Calculated properties

Within harmonic transition-state theory on r2SCAN+rVV10//rev-vdW-DF2, the reaction HF* → F* + H* on Al-terminated D023-ZrAl3(110) (remark: the same calculation in rev-vdW-DF2 missed its lab check on barriers) is found to have a log10 of the forward rate constant in s⁻¹ at 200 °C of 12.4, a log10 of the forward rate constant in s⁻¹ at 300 °C of 12.3, a log10 of the forward rate constant in s⁻¹ at 400 °C of 12.3, a log10 of the reverse rate constant in s⁻¹ at 300 °C, per site at unit coverages of -4.8 and a log10 of the reactive sticking coefficient at 300 °C of -0.1. Al_Zr in ordered Hf₀.₅Zr₀.₅O₂ (Pc, no. 7) (net spin 2 μB at charge +1 and 1 μB at charge 0) was studied in HISS (remark: the same atoms are lower as another defect; such values missed their lab check), where its reorganisation energy λ for q = +1, starting at the q = 0 equilibrium geometry equals 1.37 eV, its Huang–Rhys factor S for relaxation in charge state +1 from the geometry of charge state 0 equals 41, its effective phonon energy at charge +1, +1/0 configuration coordinate equals 29 meV, its reorganisation energy λ for q = 0, starting at the q = +1 equilibrium geometry equals 1.48 eV, its Huang–Rhys factor S for relaxation in charge state 0 from the geometry of charge state +1 equals 42 and its effective phonon energy at charge 0, +1/0 configuration coordinate equals 31 meV. Within rev-vdW-DF2, single Ag atom on freestanding monolayer 1H-TaS₂ with an O_S substitutional defect in the upper face (at the transition state for passing through) is found to have a minimum Ag–O separation of 2.40 Å. A nearest-neighbor Hf_Al–Li_Al pair in wurtzite aluminium nitride (P6₃mc, no. 186) (charge 0, spin 1/2, about C1 symmetry, nucleus: Al with 4 N at 1.87 to 1.89 Å, 1.89 Å from the atom with the most spin, the lower in isotropic coupling's size of 2 such) was studied in HSE06 hybrid DFT (remark: the isotropic part lacks core polarization), where its ²⁷Al Fermi contact coupling A_iso equals -27.6 MHz and its ²⁷Al dipolar hyperfine coupling b (A∥ = a_iso + 2b) equals 1.16 MHz. Within r2SCAN+rVV10, the etch step (*Ge)(*GeCl)(*Si)SiCl → (*Ge)(*Si)SiCl2 + *Ge (Cl moving from its neighbour; once the site has reacted with 1 Cl2) on bare Si0.5Ge0.5(100), with buckled dimers (p(2×2)) (1.22 nm² cell) (remark: one random arrangement of the alloy) is found to have a Si-Cl distance at the transition state (a bond that the reaction forms) of 2.45 Å and a germanium–chlorine separation in the transition state for the bond that breaks of 2.44 Å. the reaction CCHCHCC* → CCHCHC* + C* on Ir(100) was studied in r2SCAN+rVV10//rev-vdW-DF2 (remark: the same calculation in rev-vdW-DF2 missed its lab check), where its activation energy (Ea) relative to the adsorbed reactant state equals 1.50 eV. Pᵢ in TaN (tantalum(III) nitride) (P6̄2m, no. 189) (another low site, P takes a site of N and pushes that atom out, P next to 5 Ta and 3 N, host N displaced off the lattice sites, 0.19 Å from the nearest ideal N site) was studied in r2SCAN meta-GGA, where its net Bader charge of phosphorus equals -1.16 e and its Bader atomic volume of phosphorus equals 15.0 Å^3. Within rev-vdW-DF2 on r2SCAN+rVV10 geometries, the reaction B-C + CH3OH → B-OCH3 + H-C of one molecule with one B-C bond in SiBCN (amorphous, 8 at% H, model formula Si₂₈B₂₄N₅₄C₈H₁₀) (at one 1.65 Å bond picked for a low transition state, with the attacked B bonded to 2 N and 1 C, and the leaving C to 3 B and 1 Si at angles of 103°, 113° and 117° to the bond) (remark: barely checked against measurements; the glass is a bond-switching model; this glass's gap and easiest reactions may be those of defects; probably about 0.2 eV too low, to judge by coupled cluster on molecules) is found to have a transition-state energy relative to the gas-phase molecule and pristine glass of 0.89 eV and an Ea (from the molecule's lowest state next to the bond) of 1.61 eV. CO₂ adsorbed on the Si/Ti termination of Ti₅Si₃(0001) was studied in r2SCAN+rVV10//rev-vdW-DF2 (remark: the same calculation in rev-vdW-DF2 missed its lab check; run without spin, with rev-vdW-DF2's change with spin added; the program warned about an electronic state), where its chemisorption or physisorption energy (negative if bound) equals -2.46 eV and its formation energy (gas-phase references: H₂O, CH₄, H₂) equals -0.13 eV. Within r2SCAN+rVV10, rock salt-type GaN:Zn,W (6.25% Zn, 2.08% W, relative to all cations) (stress-free, one quasi-random Ga44Zn3WN48 cell) is found to have a crystal volume per cation-sublattice site of 18.84 Å^3. Within HSE06-D3(BJ)//r2SCAN+rVV10 with a ωB97M-V cluster correction, the reaction O-Al(NMe2)2* + H2O → O-Al(NMe2)(OH)* + HNMe2 (co-reactant's ligand exchange; following O-H* + Al(NMe2)3 → O-Al(NMe2)2* + HNMe2; the grafted Al is bonded to one O and one OH of the surface) on SiO₂(101) (α-cristobalite, 4.9 single silanols/nm²) (1.63 nm² cell) (remark: not checked against measurements; other bonds change too) is found to have a ΔE from infinitely separated reactants to infinitely separated products of -2.27 eV. The ligand transfer F* + AlCl(CH3)2 → CH3* + AlFCl(CH3), which hands CH3 to a top Al atom (originally bonded to 3 O and 3 F; already with 1 CH3 in place of as many F) on fluorine-passivated α-Al₂O₃(0001) with 15.3 fluorine atoms per nm² (1.37 nm² cell) was studied in r2SCAN+rVV10 (remark: a surface atom is also pulled from its site; other bonds change too; the product has a lower form), where its ZPVE correction to ΔE_rxn (separated products relative to separated reactants) equals -0.01 eV.